Simulation summary

Q: What does DFT (PBEsol) give for Ti2Si5C7 in R3m?
A: The electron effective mass is 0.52 m_e.

Task: estimate the mBJ result for C7H3F2N in P2_1/m (at p = 2 GPa) (remark: doubtful).
Answer: electron effective mass 2.87 m_e

Q: What does r2SCAN+rVV10 give for SnPSe in Pnna?
A: The electron effective mass is 0.57 m_e.

Q: What does rVV10 give for C14H8Fe2N6O4S4 in P-1 (at p = 2 GPa) (remark: doubtful)?
A: The electron effective mass is 5.87 m_e.